DFT results

crystal; symmetry; theory; result
CuBe2; Fd-3m; r²SCAN; net spin moment 0.00 μ_B/atom
GaNaO4Zn2; Pmn21; r²SCAN; "mh* along the heaviest direction 3.14 m0; splitting between the top two valence bands at the VBM 0.03 eV; closest approach in energy of the next band to the lowest conduction band in the vicinity of the CBM 3.86 eV; minimum splitting between the top two valence bands near the VBM 0.01 eV"